First-principles data

Formula & Space group & System & Functional & Lattice thermal conductivity [W/(m K)] & Isotopically pure lattice thermal conductivity [W/(m K)] & Lattice thermal conductivity in 100 nm grains [W/(m K)] & Lattice thermal diffusivity [mm²/s] & Isochoric heat capacity [MJ/(m³ K)] & Heat capacity weighted anharmonic linewidth percent of frequency \\
\hline
Sr2PtSbO6 & C2/m & at 300 K & DFT-r2SCAN & 5.5 & 5.6 & 3.7 & 2.4 & 2.34 & 2.2 \\